DFT results

According to r2SCAN+rVV10 with HSE06 band edges, F-43m BeTe(110) on P213 ZrOS(110) has a valence band offset ΔEv (positive if lower in the substrate) of 2.85 eV and a conduction band offset ΔEc (positive if lower in the substrate) of 1.75 eV.

At the r2SCAN level, the Hf-Ir-Zn compound Hf2IrZn (#225) shows a volume of 17.6 A^3/atom.

According to HSE06+SOC, In0.625Ga0.375As0.5625P0.4375/In0.3125Al0.6875As0.875P0.125 on InP(001) has a valence band offset ΔEv (positive if lower in the second layer) of 0.177 eV and a calculated energy gap of the first layer of 0.915 eV.

According to r2SCAN+rVV10, NiO(100) deposited on CuCrO2(1-102) has an interfacial work of separation of 2.17 J/m2, a d_min (film–substrate) of 1.95 Å and an interface dipole potential step ΔV of -0.680 eV.

At the r2SCAN level, V3CrB2 (vanadium chromium boride) (#38) shows a largest atomic magnetic moment of 1.02 μ_B, a net magnetization of 0.05 T and an absolute spin polarisation at the Fermi level of 28 %.

At the r2SCAN+rVV10 level, rhombohedral LaAlO3(01-12) deposited on Ba3SiO5(001), coincidence cell 3 shows a d_min (film–substrate) of 1.89 Å.

At the r2SCAN+rVV10 level, TeO2(101) deposited on SeO2(100) shows an interfacial work of separation of 0.227 J/m2, a d_min (film–substrate) of 2.55 Å and an interface dipole potential step ΔV of 0.234 eV.

According to r2SCAN+rVV10, TaC(100) deposited on Ni3Sn4(001) has an interfacial work of separation of 1.74 J/m2, a d_min (film–substrate) of 1.96 Å and a ΔΦ (film relative to the substrate) of -0.821 eV.

At the r2SCAN+rVV10 level, Fm-3m Ir(111) on P-3m1 CaMg2N2(0001) shows a d_min (film–substrate) of 1.93 Å and an interface dipole potential step ΔV of 2.63 eV.

According to r2SCAN, the amorphous HfO2–IrSb interface (remark: a learned potential made the glass) has a metal work function after separation from the dielectric of 4.45 eV and an unrelaxed interfacial separation energy per unit area of 0.207 J/m2.

According to r2SCAN, the (114) surface of Ir4Be3Si (I4/mmm) has a surface energy γ of 2.70 J/m2.

At the r2SCAN+rVV10 with HSE06 band edges level, Fm-3m Al(100) on F-43m GaSb(100), fit 2 (remark: this method failed a lab check: a barrier's change between two metals on one substrate) shows an electron barrier height of 0.589 eV and a hole barrier height of 0.0253 eV. Experimentally, Al on GaSb has a Schottky barrier for electrons of 0.6 eV (300 K, n-type, highest reported value).

According to HSE06 with r2SCAN's spin-orbit shift, monolayer HfS2 stacked on monolayer MoTeS has a calculated energy gap of the bottom layer of 1.49 eV and a calculated energy gap of the top layer of 2.01 eV.

At the r2SCAN+rVV10 with HSE06 band edges level, the NbSe2/1L-SnO contact (remark: this method failed a lab check: a barrier's change between two contacts, against spectra) shows an electron barrier height of 3.03 eV and a hole barrier height of 0.962 eV.

At the HSE06+SOC level, In0.125Ga0.875As0.625Sb0.375/In0.375Ga0.625As0.5625Sb0.4375 on InP(001) shows a conduction band offset ΔEc (positive if lower in the first layer) of -0.0363 eV, a valence band offset ΔEv (positive if lower in the second layer) of -0.137 eV, a calculated energy gap of the first layer of 0.596 eV and a calculated energy gap of the second layer of 0.423 eV.

At the r2SCAN+rVV10 level, AlN(10-10) deposited on YVO4(110) shows an interfacial work of separation of 1.83 J/m2, a d_min (film–substrate) of 1.76 Å and an interface dipole potential step ΔV of 0.303 eV.